First-principles data

crystal	symmetry	method	result	experiment
Heusler Ru2HfSn	Fm-3m	DFT-PBEsol	volumetric mass density 12.86 g/cc; mean nearest-neighbor separation 2.756 angstrom; lattice constant a 6.366 angstrom; avg. NN distance at the Hf site (8 neighbors) 2.756 angstrom	-
Mo1 Pt1 S4	P-6m2	rVV10	volumetric mass density 6.000 g/cc; mean nearest-neighbor separation 2.460 angstrom; lattice constant a 3.321 angstrom; unit-cell parameter c 12.15 angstrom; avg. NN distance at the S site (3 neighbors) 2.460 angstrom	-
zinc-blende GaAs	F-43m	DFT-PBEsol	volumetric mass density 5.288 g/cc; mean nearest-neighbor separation 2.452 angstrom; lattice constant a 5.664 angstrom; avg. NN distance at the As site (4 neighbors) 2.452 angstrom	density = 5.316 g/cm³ (zincblende, 300 K), a = 5.653 Å (300 K)
Mg1 O3 Sn1	I4/mcm	DFT-PBE	volumetric mass density 5.193 g/cc; mean nearest-neighbor separation 2.094 angstrom; lattice constant a 5.564 angstrom; unit-cell parameter c 7.892 angstrom; avg. NN distance at the Sn site (6 neighbors) 2.052 angstrom	-
15R-ZnS	-	DFT-PBEsol	volumetric mass density 4.210 g/cc; mean nearest-neighbor separation 2.319 angstrom; lattice constant a 3.785 angstrom; unit-cell parameter c 46.45 angstrom; closest interatomic contact involving zinc 2.318 angstrom	a = 3.82, c = 46.8 Å (15R, hexagonal axes); ZnS (α, P63mc): density = 3.98 g/cm³ (300 K)
CoNiRh4S8	F-43m	DFT-PBE	volumetric mass density 5.715 g/cc; mean nearest-neighbor separation 2.233 angstrom; lattice constant a 9.702 angstrom; avg. NN distance at the Co site (4 neighbors) 2.155 angstrom	-
ordered Mg0.5Zn0.5Te	R3m	DFT-r2SCAN	volumetric mass density 4.609 g/cc; mean nearest-neighbor separation 2.695 angstrom; lattice constant a 4.434 angstrom; unit-cell parameter c 43.80 angstrom; avg. NN distance at the Mg site (4 neighbors) 2.765 angstrom	-
ordered Ge0.2Si0.8C	R3m	DFT-PBEsol	volumetric mass density 3.823 g/cc; mean nearest-neighbor separation 1.890 angstrom; lattice constant a 3.110 angstrom; unit-cell parameter c 38.11 angstrom; avg. NN distance at the Ge site (4 neighbors) 1.943 angstrom	-
In2 O3	Pnma	DFT-PBE	volumetric mass density 7.232 g/cc; mean nearest-neighbor separation 2.139 angstrom; lattice constant a 5.862 angstrom; b lattice parameter 3.248 angstrom; unit-cell parameter c 13.39 angstrom; closest interatomic contact involving indium 2.115 angstrom	In2 O3 (D5_3, Ia-3): density = 7.179 g/cm³
In4GaAlN6	Cm	DFT-PBEsol	volumetric mass density 6.405 g/cc; mean nearest-neighbor separation 2.043 angstrom; lattice constant a 14.88 angstrom; b lattice parameter 3.383 angstrom; unit-cell parameter c 6.769 angstrom; ∠(a, c) of the conventional cell 103.1 °	-
AgAlTe2O8	P2/c	DFT-r2SCAN	volumetric mass density 6.169 g/cc; mean nearest-neighbor separation 1.909 angstrom; lattice constant a 10.08 angstrom; b lattice parameter 5.536 angstrom; unit-cell parameter c 5.008 angstrom; ∠(a, c) of the conventional cell 93.25 °	-
N2 W1 Zr1	R-3m	DFT-PBEsol	volumetric mass density 11.67 g/cc; mean nearest-neighbor separation 2.194 angstrom; lattice constant a 3.149 angstrom; unit-cell parameter c 15.07 angstrom; avg. NN distance at the W site (6 neighbors) 2.177 angstrom	-
Ag3 Co1	Pmmm	DFT-PBEsol	volumetric mass density 10.45 g/cc; mean nearest-neighbor separation 2.718 angstrom; lattice constant a 2.746 angstrom; b lattice parameter 3.880 angstrom; unit-cell parameter c 5.703 angstrom; avg. NN distance at the Ag site (12 neighbors) 2.790 angstrom	-
Co1 Ru2	Fm-3m	DFT-PBEsol	volumetric mass density 10.24 g/cc; mean nearest-neighbor separation 2.395 angstrom; lattice constant a 5.532 angstrom; avg. NN distance at the Ru site (4 neighbors) 2.395 angstrom	-
S6 Se2 V1 W3	P3m1	PBE+D3(BJ)	volumetric mass density 7.438 g/cc; mean nearest-neighbor separation 2.414 angstrom; lattice constant a 3.184 angstrom; unit-cell parameter c 24.23 angstrom; avg. NN distance at the V site (6 neighbors) 2.352 angstrom	-
Cu7 Hg1 S6 Te2	P3m1	DFT-PBEsol	volumetric mass density 5.871 g/cc; mean nearest-neighbor separation 2.265 angstrom; lattice constant a 3.698 angstrom; unit-cell parameter c 26.11 angstrom; avg. NN distance at the Cu site (4 neighbors) 2.321 angstrom	-